First-principles data

Task: estimate the G0W0@ωB97X-D3(BJ)//ωB97X-D3(BJ) result for gaseous 4-ClC6H4NH2 (name: 4-chloroaniline) (remark: not checked against measurements).
Answer: binding energy of occupied level 16 counted down from the HOMO, degenerate levels counted once 20.3 eV, binding energy of occupied level 17 counted down from the HOMO, degenerate levels counted once 22.6 eV, binding energy of occupied level 18 counted down from the HOMO, degenerate levels counted once 23.8 eV, binding energy of occupied level 19 counted down from the HOMO, degenerate levels counted once 25.3 eV, binding energy of occupied level 20 counted down from the HOMO, degenerate levels counted once 27.0 eV and binding energy of occupied level 21 counted down from the HOMO, degenerate levels counted once 28.8 eV